Calculated properties

Heusler LuPd2Sn by DFT-LDA -> enthalpy of formation -0.91 eV per atom